| compound | case | theory | remark | result |
|---|---|---|---|---|
| 4H-SiC(0001), with one OH on each top Si atom | reaction O-H* + HfCl4 → O-HfCl3* + HCl (first ligand exchange), cell cross-section 0.98 nm² parallel to the surface | transition-state theory on rev-vdW-DF2//r2SCAN+rVV10 | r2SCAN+rVV10 missed its lab check on barriers; on the hexagonally stacked one of this polytype's two terraces | common logarithm of the barrier-crossing frequency per free site, in s⁻¹, from the gas at 1 Torr and 400 °C 4.0; log10 k (s⁻¹) for barrier crossing from the adsorbed state, 100 °C 10.4; log10 k (s⁻¹) for barrier crossing from the adsorbed state, 200 °C 10.8; log10 k (s⁻¹) for barrier crossing from the adsorbed state, 300 °C 11.1; log10 k (s⁻¹) for barrier crossing from the adsorbed state, 400 °C 11.3 |
| amorphous In-Zn-O with In:Zn = 1:3 | O atom (bonded to 3 Zn at 1.85 to 1.94 Å), defect-free, melt-quenched sample 4 | LAK on r2SCAN geometries | such values missed their lab check; a learned potential made the glass; the sign means little, as η is near 1 | ¹⁷O quadrupolar coupling constant C_Q -1.98 MHz |